Simulation summary

extra O atom at an interstitial site near the amorphous HfO₂/amorphous In₂O₃ interface, inside the amorphous In₂O₃ film, 1.4 Å off interface 1, +2 state bonded to 2 indium and 1 oxygen, -2 state bonded to 4 indium / TASK (remark: one site in one model; not converged with the cell's size; the same calculation in HSE06 missed its lab check) / effective Hubbard correlation energy U of the defect at charge -1 -0.89 eV
(Li, Ga)-codoped w-ZnO with Li on 16.7% and Ga on 16.7% of cation sites, no applied stress, one quasirandom Zn₃₂Li₈Ga₈O₄₈ supercell, lowest-energy route found for polarity inversion of 48 f.u., path unconstrained / DFT-PBEsol (remark: not checked against measurements) / ΔEsw (switching barrier) 47.5 meV per formula unit
the reaction CH3CH2I* → CH3CHI* + H* on Ru(0001) precovered with 5.9 Cl per nm², 1.02 nm² cell / RPBE//rev-vdW-DF2 (remark: the barrier may be too high, as the path starts above the reactants' lowest state; any barrier to entering the layer is left out) / apparent activation barrier, referenced to the gas-phase reactant 1.33 eV
HfZrO₄ (HZO) (Pc, No. 7), Si substituting for Hf neighboring an O self-interstitial, polar orthorhombic phase, Hf and Zr in alternate (001) planes, charge -2, at a 3-fold site of O, C1 symmetry, local vibrational mode: the 3rd highest of 3 found about its light atoms, mostly of atoms other than the defect's O and Si / PBEsol at r2SCAN's lattice (remark: its lab check passed, but had no case like this; may lie within the host's longitudinal optical band) / harmonic vibrational wavenumber 795 cm⁻¹
reaction 3 MoI4(g) + 2 SiH3N(CH3)2(g) → Mo3Si(s) + SiI4(g) + 2 CH3NCH2(g) + 8 HI(g) / optB88-vdW//rev-vdW-DF2 (remark: this method missed its lab check, putting depositions too far uphill) / ΔE_elec of reaction 2.82 eV / Gibbs reaction energy at 200 °C, all gases at 1 bar each -1.23 eV / Gibbs reaction energy at 300 °C, all gases at 1 bar each -1.93 eV / Gibbs reaction energy at 400 °C, all gases at 1 bar each -2.63 eV
bare α-Al2O3(1-102), ordered monolayer of the amine C6H7N (R-NH2 → RNH2*, R = phenyl) / optB88-vdW on rev-vdW-DF2 geometries (remark: not checked against measurements; a small difference, which magnifies errors) / differential reaction energy per molecule from 2.74 to 4.11 molecules/nm² (negative = favorable) -2.0 eV
β-Si3N4(0001) with 6.0 NH2 and 6.0 NH per nm², recoil ejection of N from the surface, kick along the outward normal to the N atom, which has 3 N-Si bonds to the surface and lies 2.10 Å below the highest atom, 1.50 nm² cell at 0 K, one trajectory after a recoil of 13.11 eV, the departing fragment being the kicked atoms with any ligands that hung on them, less any that have broken away / r2SCAN molecular dynamics / magnetic moment within the departing fragment's atomic spheres at 4.08 fs 0.00 Bohr magnetons / magnetic moment within the departing fragment's atomic spheres at 8.67 fs 0.00 Bohr magnetons / magnetic moment within the departing fragment's atomic spheres at 13.68 fs 0.00 Bohr magnetons / magnetic moment within the departing fragment's atomic spheres at 23.83 fs 1.12 Bohr magnetons / magnetic moment within the departing fragment's atomic spheres at 38.83 fs 1.35 Bohr magnetons / magnetic moment within the departing fragment's atomic spheres at 67.33 fs 1.47 Bohr magnetons
3C-silicon carbide (F-43m, No. 216), Al substituting for Si neighboring C on the Si site, 3C polytype, charge 0, spin 1/2, about Cs symmetry, nucleus: Si with 4 C at 1.88 to 1.93 Å, 3.31 Å from the atom with the most spin, mean of 2 alike / DFT-HSE06 / spin density integrated over the atom's Voronoi cell -0.001 electrons / s-orbital spin population in the atom's PAW sphere -0.001 electrons / PAW-sphere p spin population of the atom -0.002 electrons / atomic d spin population ρd (PAW sphere) 0.001 electrons
ZnO (zinc oxide), Cu substituting for Zn neighboring Li substituting for Zn, charge 0, spin 1, about Cs symmetry, nucleus: O with 1 Cu at 1.85 Å, 2 Zn at 1.97 Å and 1 Li at 2.17 Å, 1.85 Å from the atom with the most spin / DFT-HSE06 / a_iso(¹⁷O) -18.2 MHz / electron–nuclear dipolar coupling constant T for ¹⁷O (A∥ = A_iso + 2T) -21.9 MHz / oxygen-17 quadrupole coupling constant (QCC) -5.05 MHz / ηQ 0.72 / spin density integrated over the atom's Voronoi cell 0.315 electrons / s-orbital spin population in the atom's PAW sphere 0.007 electrons
amorphous GaZnO_x (Ga/Zn = 1/1), O atom (bonded to 1 Ga and 2 Zn; 3.56 Å from the defect) at interstitial H (charge +1; as a hydroxyl; nearest metals Zn at 2.4 Å, Zn at 2.5 Å, Zn at 2.5 Å, Ga at 3.0 Å and Zn at 3.0 Å) / DFT-r2SCAN (remark: such values missed their lab check; a learned potential made the glass) / ¹⁷O quadrupolar coupling constant C_Q 3.46 MHz / asymmetry parameter η of the electric field gradient tensor 0.77
Si (silicon), S on a lattice site neighboring a H interstitial defect, charge 0, spin 1/2, about C3v symmetry, nucleus: S with 3 Si at 2.33 to 2.34 Å, part of the defect, 2.33 Å from the atom with the most spin / DFT-HSE06 (remark: the cell is far too small for this state; the isotropic part lacks core polarization) / isotropic ³³S hyperfine constant 172 MHz / b(³³S) [A∥ = a + 2b] 2.94 MHz
HF₂⁻ attack on a SiH₂(GeH₃)-GeH₃ cluster representing SiGe with Si–Ge bond rupture in aqueous medium, cluster-continuum, 1 added explicit waters, etchant at 1 M, addition–elimination via an adduct / ωB97M-V/SMD//B3LYP-D4 (remark: this method missed its lab check; a lower path may exist; with so few waters the barrier may be far off; ωB97M-V's barriers for Ge and SiGe are far above those from measured etch rates) / gas-phase electronic energy term in the Gibbs free energy barrier ΔG‡ at 25 °C 11.2 kJ mol⁻¹ / implicit solvation term in ΔG‡ (25 °C) 52.9 kJ mol⁻¹ / zero-point component ΔE_ZPE of the Gibbs activation energy at 25 °C -13.2 kJ mol⁻¹ / thermal enthalpy term ΔH‡_therm of the Gibbs energy of activation at 25 °C 1.8 kJ mol⁻¹ / −TΔ‡S (25 °C) 44.0 kJ mol⁻¹
Si_Mo at the coincidence interface of tetragonal MoSi₂(110) with elemental Ti(0001), substituting on the most compressed Mo site, one antisite atom per 0.71 nm², matched at 4:9 surface cells, rotated by 0.1°, Ti strained by 2.8% and 2.5% / DFT-r2SCAN (remark: not checked against measurements; an idealized interface, with no sites tried inside the Ti) / solute binding energy relative to a substitutional site in bulk MoSi₂, negative if bound -0.99 eV
TiAl (P4/mmm), L10 structure, in shear on (001) along [100], other stresses relaxed / DFT-r2SCAN (remark: run without spin, though a magnetic state lies lower at the highest stress) / strain perpendicular to the slip plane at a shear strain of 1.4% 0.0 % / strain perpendicular to the slip plane at a shear strain of 3.5% 0.2 % / strain perpendicular to the slip plane at a shear strain of 7% 0.8 % / strain perpendicular to the slip plane at a shear strain of 10.5% 1.8 % / strain perpendicular to the slip plane at a shear strain of 14% 3.2 % / strain perpendicular to the slip plane at a shear strain of 17.5% 4.9 %
amorphous Ga-Zn oxide (Ga:Zn = 1:2), O atom (bonded to 2 Ga and 1 Zn at 1.80 to 1.96 Å), defect-free, quenched sample 7 / LAK on r2SCAN geometries (remark: such values missed their lab check; a learned potential made the glass) / ¹⁷O quadrupolar coupling constant C_Q 4.91 MHz
pristine AlAs(110), reaction InCH3(g) → InCH3* (adsorption of a growth species), lateral cell size 1.36 nm² / r2SCAN+rVV10 (remark: its k-points omit Γ, so the gap may be too wide) / HOMO energy of the slab before adsorption vs. vacuum -5.81 eV / LUMO of the slab before adsorption vs. vacuum -3.96 eV / highest occupied level of the slab with the molecule adsorbed, relative to vacuum -5.46 eV / E_LUMO of the slab after adsorption, referenced to the vacuum level -3.66 eV